Simulation summary

Q: What does DFT (r2SCAN) give for Hf$_2$MnNi$_3$ (No. 166) (all spins aligned parallel)?
A: The atomic volume is 14.0 Å3/atom.

Q: What does DFT (PBEsol) give for CuGeF$_4$ (No. 15) (at 6 GPa)?
A: The largest local spin magnetic moment μ$_{spin}$ is 0.612 μB.